GGA-PBEsol run on Ti3CN2 in P4/nmm finished: elastic constant C33 = 606.9 GPa, elastic constant C44 = 184.4 GPa, polycrystalline Poisson's ratio ν (Hill average) = 0.214, longitudinal wave speed cL in a polycrystal = 10.26 km s⁻¹, vt (polycrystal) = 6.189 km s⁻¹, Debye temperature from elastic constants = 962.4 K